Calculated properties

HSE06 on r2SCAN geometries gives an H atom (neighbours Ga at 1.71 Å (which has 2 O), Ga at 1.77 Å (3 O); nearest O at 2.70 and 2.72 Å) at an O vacancy holding one H (charge 0; as H on metal; the missing O was bonded to 2 Ga and 1 Zn; nearest metals Ga at 1.7 Å, Ga at 1.8 Å, Zn at 3.1 Å, Zn at 3.4 Å and In at 3.8 Å) in low-density amorphous structure of InGaZnO4 at 5.24 grams per cubic centimetre (remark: not checked against measurements; a learned potential made the glass; this form is never the stable one in HSE06) an isotropic hyperfine constant A_iso of ¹H of 92 MHz, a principal value of A(¹H) with the smallest magnitude of 88.0 MHz, an intermediate-magnitude principal value of the ¹H hyperfine tensor of 91.0 MHz and an A_max(¹H) (hyperfine principal value of largest magnitude) of 98.0 MHz.